Task: estimate the PBEsol result for the (11-20) face of hexagonal ZnKP in P-6m2 (thickness t = 12.1 Å).
Answer: electron affinity 2.47 eV

Task: estimate the LDA result for the (010) face of orthorhombic Al5PAsSb3 in Imm2 (thickness t = 4.2 Å).
Answer: electron affinity 3.98 eV

Task: estimate the HISS result for the (11-20) face of hexagonal CuBa2LiP2 in P-6m2 (thickness t = 10.7 Å).
Answer: electron affinity 1.98 eV

Q: What does SG4 give for a sheet of SnTeS4 in C2/m (5 layers) (remark: doubtful: the cell may not be fully relaxed)?
A: The electron affinity is 5.05 eV.

Task: estimate the HSE06 result for the (010) face of monoclinic lead zirconate in P21/c (thickness t = 11.1 Å).
Answer: electron affinity 1.75 eV

Task: estimate the LDA result for a 2D sheet of monoclinic AlCrSe3 in P21/m (number of layers: 2).
Answer: electron affinity 5.02 eV

Q: What does HSE06 give for the (010) face of monoclinic lanthanum sulfide in C2/m (thickness t = 18.9 Å)?
A: The electron affinity is 2.51 eV.

Q: What does N12 give for the (10-10) face of rhombohedral KIBr2 in R-3m (thickness t = 9.1 Å)?
A: The electron affinity is 4.05 eV.

Q: What does r²SCAN give for the (010) face of monoclinic SnGe5 in P21/m (d_slab = 4.1 Å, hydrogen termination)?
A: The electron affinity is 3.02 eV.

Task: estimate the rev-vdW-DF2 result for a 2D sheet of tetragonal LaOAt in P4/nmm (1-layer).
Answer: electron affinity 3.10 eV

Q: What does HSE12 give for the (010) face of monoclinic NbCrCa2O6 in P21/c (thickness t = 8.2 Å) (remark: not the ground state)?
A: The electron affinity is 2.81 eV.

Task: estimate the TASK result for the (010) surface of Ga5AlN3Sb3 in Cm (16.7 Å film).
Answer: electron affinity 3.51 eV